Simulation summary

Crystal & System & Method & Result \\
\hline
first transition state in the aqueous cleavage of the Si-N bond of SiF3-NHSiH3 (a cluster model of silicon nitride) by HF with H3PO4 & 3 further explicit waters, etchant at 1 mol/L, its parts already together, associative path; at this point: Si-F forms and H transfer & ωB97M-V/SMD//B3LYP-D4 & WBI of the Si–N bond to the leaving group 0.86; central Si atomic charge (IAO) 2.05 e; IAO partial charge of the leaving nitrogen atom -1.20 e; WBI(Si–F, forming) 0.08 \\
TS1 for cleavage of the Si–N bond of SiF3–NHSiH3 (silicon nitride cluster model) by aqueous HF & 3 further explicit waters, etchant at 1 mol/L, associative path; at this point: Si-F forms and 2 H transfers & ωB97M-V/SMD//B3LYP-D4 & WBI of the Si–N bond to the leaving group 0.82; central Si atomic charge (IAO) 2.04 e; IAO partial charge of the leaving nitrogen atom -1.20 e; WBI(Si–F, forming) 0.16 \\
intermediate 2 of the Si(NH2)3-NHSiF3 + HF reaction (Si–N cleavage, aqueous, silicon nitride cluster model) & 3 further explicit waters, etchant at 1 mol/L, associative path; at this point: adduct & ωB97M-V/SMD//B3LYP-D4 & WBI of the Si–N bond to the leaving group 0.72; central Si atomic charge (IAO) 1.80 e; IAO partial charge of the leaving nitrogen atom -1.22 e; Wiberg bond order (WBO) of the new silicon–fluorine bond 0.47 \\
the first transition state in the aqueous cleavage of the Si-N bond of Si(NHSiH3)2(OH)-NHSiH3 (a cluster model of silicon nitride) by water (helped by H3PO4) & 3 further explicit waters, etchant at 1 mol/L, associative path; at this point: Si-O forms & ωB97M-V/SMD//B3LYP-D4 & WBI of the Si–N bond to the leaving group 0.54; central Si atomic charge (IAO) 1.76 e; IAO partial charge of the leaving nitrogen atom -0.95 e; WBI(Si–O, forming) 0.24 \\
second intermediate in the aqueous cleavage of the Si-N bond of SiH(NH2)2-NHSiH3 (a cluster model of hydrogen-rich nitride or polysilazane) by F⁻ & 3 further explicit waters, etchant at 1 mol/L, associative path; at this point: adduct & ωB97M-V/SMD//B3LYP-D4 & WBI of the Si–N bond to the leaving group 0.39; central Si atomic charge (IAO) 1.56 e; IAO partial charge of the leaving nitrogen atom -0.97 e; Wiberg bond order (WBO) of the new silicon–fluorine bond 0.47 \\
the first intermediate in the aqueous cleavage of the Si-N bond of Si(NH2)F2-NHSiH3 (a cluster model of silicon nitride) by HF with H3O⁺ & 3 further explicit waters, etchant at 1 mol/L, its parts already together, associative path; at this point: adduct & ωB97M-V/SMD//B3LYP-D4 & WBI of the Si–N bond to the leaving group 0.81; central Si atomic charge (IAO) 1.93 e; IAO partial charge of the leaving nitrogen atom -1.19 e; Wiberg bond order (WBO) of the new silicon–oxygen bond 0.57 \\
seventh transition state in the aqueous cleavage of the Si-N bond of Si(NH2)3-N(CH3)SiH3 (a cluster model of SiCN) by water (helped by H3PO4) & 3 further explicit waters, etchant at 1 mol/L, associative path; at this point: H transfer & ωB97M-V/SMD//B3LYP-D4 & WBI of the Si–N bond to the leaving group 0.78; central Si atomic charge (IAO) 1.75 e; IAO partial charge of the leaving nitrogen atom -1.02 e \\
first intermediate of Si-N bond cleavage by HF2⁻ in the silicon nitride cluster model SiF3-NHSi(OH)3 in aqueous solution & 3 further explicit waters, etchant at 1 mol/L, associative path; at this point: adduct & ωB97M-V/SMD//B3LYP-D4 & WBI of the Si–N bond to the leaving group 0.77; central Si atomic charge (IAO) 2.00 e; IAO partial charge of the leaving nitrogen atom -1.23 e \\
INT2 for Si–N cleavage by HF in the SiCN cluster model Si(CH3)(NH2)2-NHSiH3 in aqueous solution & 3 further explicit waters, etchant at 1 mol/L, associative path; at this point: adduct & ωB97M-V/SMD//B3LYP-D4 & WBI of the Si–N bond to the leaving group 0.76; central Si atomic charge (IAO) 1.66 e; IAO partial charge of the leaving nitrogen atom -1.17 e; Wiberg bond order (WBO) of the new silicon–oxygen bond 0.53 \\
second transition state in the aqueous cleavage of the Si-N bond of Si(OSiH3)2(NH2)-NHSiH3 (a cluster model of silicon oxynitride) by HF with H3O⁺ & 3 further explicit waters, etchant at 1 mol/L, its parts already together, associative path; at this point: H transfer & ωB97M-V/SMD//B3LYP-D4 & WBI of the Si–N bond to the leaving group 0.63; central Si atomic charge (IAO) 1.86 e; IAO partial charge of the leaving nitrogen atom -1.06 e \\
fifth intermediate in the aqueous cleavage of the Si-N bond of Si(NH2)2F-NHSiH3 (a cluster model of silicon nitride) by H2SO4 & 3 further explicit waters, etchant at 1 mol/L, its parts already together, associative path; at this point: adduct & ωB97M-V/SMD//B3LYP-D4 & WBI of the Si–N bond to the leaving group 0.69; central Si atomic charge (IAO) 1.80 e; IAO partial charge of the leaving nitrogen atom -1.20 e \\
the fourth intermediate in the aqueous cleavage of the Si-N bond of Si(NH2)2F-NHSiH3 (a cluster model of silicon nitride) by HF2⁻ & 4 further explicit waters, etchant at 1 mol/L, associative path; at this point: adduct & ωB97M-V/SMD//B3LYP-D4 & WBI of the Si–N bond to the leaving group 0.43; central Si atomic charge (IAO) 1.88 e; IAO partial charge of the leaving nitrogen atom -0.95 e \\
sixth intermediate in the aqueous cleavage of the Si-N bond of Si(CH3)(NH2)2-NHSiH3 (a cluster model of SiCN) by HF & 3 further explicit waters, etchant at 1 mol/L, associative path; at this point: adduct & ωB97M-V/SMD//B3LYP-D4 & WBI of the Si–N bond to the leaving group 0.38; central Si atomic charge (IAO) 1.68 e; IAO partial charge of the leaving nitrogen atom -0.92 e \\
second transition state in the aqueous cleavage of the Si-N bond of SiF3-N(SiH3)2 (a cluster model of silicon nitride) by HO2⁻ (keeping its O-O bond) & 3 further explicit waters, etchant at 1 mol/L, associative path; at this point: Si-O forms & ωB97M-V/SMD//B3LYP-D4 & WBI of the Si–N bond to the leaving group 0.68; central Si atomic charge (IAO) 1.93 e; IAO partial charge of the leaving nitrogen atom -1.32 e; WBI(Si–O, forming) 0.08 \\
first transition state in the aqueous cleavage of the Si-N bond of SiF2-NH in the ring SiF2NH(SiH2NH)2 (a cluster model of silicon nitride) by HF2⁻ & 3 further explicit waters, etchant at 1 mol/L, associative path; at this point: Si-F forms and H transfer & ωB97M-V/SMD//B3LYP-D4 & WBI of the Si–N bond to the leaving group 0.77; central Si atomic charge (IAO) 1.93 e; IAO partial charge of the leaving nitrogen atom -1.19 e; WBI(Si–F, forming) 0.11 \\
sixth transition state in the aqueous cleavage of the Si-N bond of SiF3-N(SiH3)2 (a cluster model of silicon nitride) by NH2O⁻ & 3 further explicit waters, etchant at 1 mol/L, associative path; at this point: Si-N breaks & ωB97M-V/SMD//B3LYP-D4 & WBI of the Si–N bond to the leaving group 0.18; central Si atomic charge (IAO) 1.94 e; IAO partial charge of the leaving nitrogen atom -1.13 e \\
intermediate 2 of the aqueous Si(NH2)(OH)2-NHSiH3 + OH⁻ reaction (silicon nitride cluster model, Si–N cleavage) & 3 further explicit waters, etchant at 1 mol/L, associative path; at this point: adduct & ωB97M-V/SMD//B3LYP-D4 & WBI of the Si–N bond to the leaving group 0.69; central Si atomic charge (IAO) 1.80 e; IAO partial charge of the leaving nitrogen atom -1.18 e \\
second intermediate in the aqueous cleavage of the Si-N bond of Si(NH2)(OH)2-N(SiH3)2 (a cluster model of silicon nitride) by HF with H3O⁺ & 3 further explicit waters, etchant at 1 mol/L, its parts already together, associative path; at this point: adduct & ωB97M-V/SMD//B3LYP-D4 & WBI of the Si–N bond to the leaving group 0.45; central Si atomic charge (IAO) 1.88 e; IAO partial charge of the leaving nitrogen atom -1.09 e; Wiberg bond order (WBO) of the new silicon–fluorine bond 0.57 \\
intermediate 2 of the SiF3-NHSiH3 + HF reaction (Si–N cleavage, aqueous, silicon nitride cluster model) & 3 further explicit waters, etchant at 1 mol/L, associative path; at this point: adduct & ωB97M-V/SMD//B3LYP-D4 & WBI of the Si–N bond to the leaving group 0.48; central Si atomic charge (IAO) 2.06 e; IAO partial charge of the leaving nitrogen atom -0.97 e \\
third intermediate in the aqueous cleavage of the Si-N bond of Si(NH2)2F-NHSiH3 (a cluster model of silicon nitride) by HF with H3O⁺ & 3 further explicit waters, etchant at 1 mol/L, its parts already together, associative path; at this point: adduct & ωB97M-V/SMD//B3LYP-D4 & WBI of the Si–N bond to the leaving group 0.62; central Si atomic charge (IAO) 1.84 e; IAO partial charge of the leaving nitrogen atom -1.17 e; Wiberg bond order (WBO) of the new silicon–oxygen bond 0.54 \\
first transition state for cleavage of the Si-N bond in the silicon nitride cluster model Si(NH2)2(OH)-NHSiH3 by aqueous H2PO4⁻ & 3 further explicit waters, etchant at 1 mol/L, associative path; at this point: Si-O forms and H transfer & ωB97M-V/SMD//B3LYP-D4 & WBI of the Si–N bond to the leaving group 0.78; central Si atomic charge (IAO) 1.77 e; IAO partial charge of the leaving nitrogen atom -1.19 e; WBI(Si–O, forming) 0.09 \\
second transition state in the aqueous cleavage of the Si-N bond of Si(NH2)(OH)2-N(SiH3)2 (a cluster model of silicon nitride) by acid hydrolysis with H3O⁺ & 3 further explicit waters, etchant at 1 mol/L, associative path; at this point: H transfer & ωB97M-V/SMD//B3LYP-D4 & WBI of the Si–N bond to the leaving group 0.69; central Si atomic charge (IAO) 1.81 e; IAO partial charge of the leaving nitrogen atom -1.34 e \\
Si(NH2)2F-NHSiH3 cluster model of silicon nitride at the third transition state of H3PO4-mediated Si–N bond hydrolysis in water & 3 further explicit waters, etchant at 1 mol/L, associative path; at this point: Si-O forms & ωB97M-V/SMD//B3LYP-D4 & WBI of the Si–N bond to the leaving group 0.74; central Si atomic charge (IAO) 1.85 e; IAO partial charge of the leaving nitrogen atom -1.19 e; WBI(Si–O, forming) 0.06 \\
first intermediate in the aqueous cleavage of the Si-N bond of Si(OH)2-NH in the ring Si(OH)2NH(SiH2NH)2 (a cluster model of silicon nitride) by HF with H3O⁺ & 3 further explicit waters, etchant at 1 mol/L, its parts already together, associative path; at this point: adduct & ωB97M-V/SMD//B3LYP-D4 & WBI of the Si–N bond to the leaving group 0.42; central Si atomic charge (IAO) 1.85 e; IAO partial charge of the leaving nitrogen atom -0.95 e; Wiberg bond order (WBO) of the new silicon–fluorine bond 0.51 \\
TS1 for cleavage of the Si–N bond of Si(NH2)3–NH2 (silicon nitride cluster model) by aqueous HF & 3 further explicit waters, etchant at 1 mol/L, associative path; at this point: Si-F forms & ωB97M-V/SMD//B3LYP-D4 & WBI of the Si–N bond to the leaving group 0.50; central Si atomic charge (IAO) 1.75 e; IAO partial charge of the leaving nitrogen atom -0.77 e; WBI(Si–F, forming) 0.17 \\
third transition state in the aqueous cleavage of the Si-N bond of Si(NH2)2(OH)-NHSiH3 (a cluster model of silicon nitride) by water (helped by acetic acid) & 3 further explicit waters, etchant at 1 mol/L, associative path; at this point: 2 H transfers & ωB97M-V/SMD//B3LYP-D4 & WBI of the Si–N bond to the leaving group 0.76; central Si atomic charge (IAO) 1.77 e; IAO partial charge of the leaving nitrogen atom -1.18 e \\
third transition state (TS3) in the mechanism by which HF breaks the Si–N bond of Si(NH2)3-N(CH3)SiH3 (a cluster representing SiCN) in water & 3 further explicit waters, etchant at 1 mol/L, associative path; at this point: H transfer & ωB97M-V/SMD//B3LYP-D4 & WBI of the Si–N bond to the leaving group 0.37; central Si atomic charge (IAO) 1.77 e; IAO partial charge of the leaving nitrogen atom -0.78 e \\
first intermediate in the aqueous cleavage of the Si-N bond of Si(OSiH3)2(NH2)-NHSiH3 (a cluster model of silicon oxynitride) by F⁻ & 3 further explicit waters, etchant at 1 mol/L, associative path; at this point: adduct & ωB97M-V/SMD//B3LYP-D4 & WBI of the Si–N bond to the leaving group 0.75; central Si atomic charge (IAO) 1.80 e; IAO partial charge of the leaving nitrogen atom -1.18 e; Wiberg bond order (WBO) of the new silicon–fluorine bond 0.42 \\
intermediate in the aqueous cleavage of the Si-N bond of Si(NH2)3-N(SiH3)2 (a cluster model of silicon nitride) by HO2⁻ (keeping its O-O bond) & 3 further explicit waters, etchant at 1 mol/L, associative path; at this point: adduct & ωB97M-V/SMD//B3LYP-D4 & WBI of the Si–N bond to the leaving group 0.65; central Si atomic charge (IAO) 1.69 e; IAO partial charge of the leaving nitrogen atom -1.32 e; Wiberg bond order (WBO) of the new silicon–oxygen bond 0.42 \\
the intermediate in the aqueous cleavage of the Si-N bond of Si(OH)2-NH in the ring Si(OH)2NH(SiH2NH) (a cluster model of silicon nitride) by HF with H3O⁺ & 3 further explicit waters, etchant at 1 mol/L, its parts already together, associative path; at this point: adduct & ωB97M-V/SMD//B3LYP-D4 & WBI of the Si–N bond to the leaving group 0.36; central Si atomic charge (IAO) 1.87 e; IAO partial charge of the leaving nitrogen atom -0.96 e; Wiberg bond order (WBO) of the new silicon–fluorine bond 0.54 \\
third intermediate in the aqueous cleavage of the Si-N bond of SiF3-N(SiH3)2 (a cluster model of silicon nitride) by water (helped by NH3) & 3 further explicit waters, etchant at 1 mol/L, associative path; at this point: adduct & ωB97M-V/SMD//B3LYP-D4 & WBI of the Si–N bond to the leaving group 0.41; central Si atomic charge (IAO) 1.99 e; IAO partial charge of the leaving nitrogen atom -1.11 e; Wiberg bond order (WBO) of the new silicon–oxygen bond 0.77 \\
TS2 (Si–N hydrolysis assisted by H3PO4, Si nitride model cluster Si(NHSiH3)2(OH)-NHSiH3, aqueous phase) & 3 further explicit waters, etchant at 1 mol/L, associative path; at this point: H transfer & ωB97M-V/SMD//B3LYP-D4 & WBI of the Si–N bond to the leaving group 0.40; central Si atomic charge (IAO) 1.75 e; IAO partial charge of the leaving nitrogen atom -0.93 e \\